First-principles data

SevenNet-0 (machine-learned potential) predicts that WCu (#166) ((0001)-plane biaxial strain: -1.5%) has a mean atomic volume of 14.4 A^3/atom.
When unstrained Mn3SnN (perovskite, Pm-3m) is measured, the saturation moment per atom is 0.396 μB (ferromagnetic, per Mn atom). optB88-vdW gives Mn3SnN (#166) ((0001)-plane biaxial strain: +1.6%) a total magnetic moment per atom of 0.00 μ_B/atom.